DFT results

Ca₂CdI₆ in C2/m, 2D form, 1 ML
functional: rVV10
theoretical direct gap Eg,dir: 2.654 eV

InGa₅PSb₅ in P3m1, zinc substitutional on gallium (ZnGa) (site 1 of 5), site fraction 1/20
functional: LDA
remark: doubtful: it includes the strain energy of another functional's geometry
substitutional energy: 0.27 eV

ordered LaAs₀.₅Sb₀.₅ in P4/mmm
functional: PBEsol
remark: without LO-TO splitting
highest-frequency Γ mode without LO–TO splitting: 158 cm-1

(101̄0)-oriented Ca₂Pd₃Sb surface in P6₃/mmc, d_slab = 4.8 Å
functional: LDA
vacuum work function: 2.68 eV

(112̄0)-oriented CuInO₃ surface in R3m, d_slab = 10.2 Å
functional: MACE-MPA-0 (machine-learned potential)
remark: doubtful: the cells may differ in a second way, such as a distortion that only some of them made, so their differences needn't come from the stated change
surface energy γ: 0.52 J m-2

hexagonal GaP, calcium substitutional on gallium (CaGa), site fraction 1/18
functional: HSE06
remark: doubtful
total magnetization of the cell: 1 μ_B

Zr₆PdIn in Pm3̄, neutral palladium-site vacancy (VPd), periodic cell with 32 atoms
functional: r²SCAN
D(E) averaged from about 0.4 eV below to about 0.4 eV above EF: 1.034 states/eV per atom

Sr₃Cu₂Ge₃ in Cmcm
functional: PBEsol
Debye temperature derived from elastic moduli: 253.6 K